Computed values

CdMgSSe [Pmm2, no. 25] by PET-MAD-S 1.6 (machine-learned potential) -> compression modulus 53 GPa